First-principles data

formula, space group, method, remark, net magnetic moment μ [Bohr magnetons per atom]
cubic rubidium perchlorate, #216, DFT-r2SCAN, -, 0.0
NiCoU, #63, DFT-r2SCAN, -, 0.2
Cd4GeSe6, #9, HSEsol, -, 0.0
Ni3MoB4, #176, DFT-PBE, -, 0.0
InK3Br4, #160, r²SCAN+rVV10, -, 0.0
ReWSiN3, #164, DFT-r2SCAN, -, 0.0
BeCN2, Cmc21, r²SCAN+rVV10, -, 0.0
Ta2SrBa3O9, #164, DFT-r2SCAN, -, 0.0
SnTc2U, #225, DFT-PBE, -, 0.2
TcIrI4Cl2, #12, r²SCAN+rVV10, -, 0.0
RuTiF8, #14, r²SCAN+U, -, 0.0
LiMoON, P63mc, DFT-PBE, -, 0.0
Cs2LiPO4, Cmc21, DFT-HSE06, -, 0.0
KCsF2, #227, r²SCAN+rVV10, -, 0.0
RbBi2BrF6, Cmmm, r²SCAN+rVV10, -, 0.0
Au5Pt17Sr3, #12, DFT-PBEsol, -, 0.0
NiCdF4, #14, r²SCAN+U, -, 0.0
NiAu, P4/mmm, DFT-PBEsol, -, 0.2
NiVP, #62, DFT-PBE, -, 0.0
Ni2CaSi2, #139, r²SCAN+rVV10, -, 0.0
CaSrP2Se6, #4, HSEsol, -, 0.0
FeMnKO4, #11, r²SCAN+U, the magnetic order is undecided, 0.3
manganese(II) metaphosphate, #121, DFT-r2SCAN, -, 0.0
AuCsS2, #13, DFT-r2SCAN, -, 0.0